* atomic La incorporated interstitially in a-C:H ([H] = 36 at.%), E_F − E_VBM = E_g/2: DD-PBE0 on r2SCAN geometries (remark: not checked against measurements; the glass is a bond-switching model; no lower charge was tried) most stable charge state 0.00 e
* interstitial Sr in amorphous Si₃N₄, E_F − E_VBM = E_g/2: PBEsol on r2SCAN geometries (remark: not checked against measurements; a learned potential made the glass; no lower charge was tried; the guest binds to a flaw of the glass in some cells) most stable charge state 0.00 e
* excess In atom in a SiC:H dielectric with 42% H, E_F − E_VBM = E_g/2: DFT-r2SCAN (remark: not checked against measurements; the glass is a bond-switching model; no lower charge was tried) most stable charge state 0.00 e
* interstitial Na in amorphous Y₂O₃, E_F − E_VBM = E_g/2: DD-PBE0 on r2SCAN geometries (remark: not checked against measurements; a learned potential made the glass) most stable charge state 1 e
* an extra Ca atom in amorphous SiBCN with 8% H, Fermi level at mid-gap: PBEsol on r2SCAN geometries (remark: not checked against measurements; the glass is a bond-switching model; no lower charge was tried; the guest binds to a flaw of the glass in some cells) most stable charge state 0.00 e
* Ga interstitial in hydrogenated amorphous silicon nitride (a-SiN:H, 20 at.% H), E_F − E_VBM = E_g/2: HSE06 on r2SCAN geometries (remark: not checked against measurements; the glass is a bond-switching model; the guest binds to a flaw of the glass in some cells) most stable charge state 1 e
* interstitial Cu in amorphous LaAlO₃, E_F − E_VBM = E_g/2: PBEsol on r2SCAN geometries (remark: not checked against measurements; a learned potential made the glass) most stable charge state 1 e
* an extra Ir atom in fluorosilicate glass (SiOF) with 7% F, Fermi level at mid-gap: HSE06 on r2SCAN geometries (remark: not checked against measurements; the glass is a bond-switching model) most stable charge state 0.00 e
* Sb interstitial in hydrogenated amorphous silicon carbonitride (a-SiCN:H, 39 at.% H), E_F − E_VBM = E_g/2: DD-PBE0 on r2SCAN geometries (remark: not checked against measurements; the glass is a bond-switching model) most stable charge state 0.00 e
* interstitial Li in amorphous Zn₂SiO₄, E_F − E_VBM = E_g/2: DFT-r2SCAN (remark: not checked against measurements; a learned potential made the glass) most stable charge state 1 e
* silicon [Fd3̄m, no. 227], C_Si at the perfect screw dislocation, Burgers vector 1/2⟨110⟩, line along ⟨110⟩, core structure: glide set, reconstructed with a double period, one defect per 15.4 Å of line: HSE06 on r2SCAN geometries (remark: not checked against measurements) equilibrium charge state q at the dislocation core for E_F = E_VBM + E_g/2 0.00 e, ground-state charge of the defect in bulk material away from the dislocation, E_F at the middle of the band gap 0.00 e
* interstitial Ru in amorphous La₂Si₂O₇, E_F − E_VBM = E_g/2: DD-PBE0 on r2SCAN geometries (remark: not checked against measurements; a learned potential made the glass) most stable charge state 2 e